DFT results

According to HSE12, Co$_{2}$HfSi$_{2}$ (I4/mmm, #139) has a density of states within about 0.4 eV of the Fermi level of 0.255 states/eV per atom.

According to r2SCAN meta-GGA, Li$_{6}$AsPS$_{2}$Se$_{6}$ (Cm, #8) has a calculated band gap of 1.85 eV.

At the HSE06 hybrid DFT level, the (001) surface plane of Hf$_{2}$Nb$_{2}$C$_{3}$ (C2/m, #12) (5.3 Å thick) shows a work function of 3.62 eV.

According to DFT (PBEsol), the (100) surface plane of ScNbSi (P4/nmm, #129) (5.8 Å thick) has a surface energy of 2.18 J/m².

According to r2SCAN meta-GGA, a neutral boron-site vacancy in YB (R-3m, #166) (supercell size: 28 atoms) has a density of states within about 0.4 eV of the Fermi level of 0.696 states/eV per atom.

At the HSE06 hybrid DFT level, the (110) surface plane of La$_{3}$Cu (P4/mmm, #123) (10.3 Å thick) (remark: doubtful: it includes the strain energy of another functional's geometry) shows a surface energy of 0.69 J/m².

At the optB86b-vdW level, the (110) surface plane of BeCdO$_{2}$ (I-42d, #122) (9.8 Å thick) shows an electron affinity of 4.33 eV.

According to r2SCAN+D4, BaAuIn$_{3}$ (I4mm, #107) has a density of states within about 0.4 eV of the Fermi level of 0.391 states/eV per atom.

At the HSE06 hybrid DFT level, the (11-20) surface plane of Ru$_{6}$Pt (R-3m, #166) (6.7 Å thick) shows a density of states within about 0.2 eV of the Fermi level of 0.785 states/eV per atom.

At the r2SCAN meta-GGA level, a neutral Ag vacancy (site 1 of 2) in Ag2SnTe3 (Cc) (36-atom cell, from the pure elements) (remark: doubtful: it includes the strain energy of another functional's geometry) shows a formation energy of 0.31 eV.

At the r2SCAN meta-GGA level, the (11-20) surface plane of UHg$_{2}$ (P6/mmm, #191) (10.1 Å thick) shows a magnetic moment of 1.14 μB per atom.

According to r2SCAN meta-GGA, the (110) surface of CaNbRh2 (P4/mmm) (11.1 Å film) has a mean distance to the nearest neighbour of 2.720 Å, a distance between the film's outermost nuclei of 10.01 Å and a shortest distance between two atoms of 2.511 Å.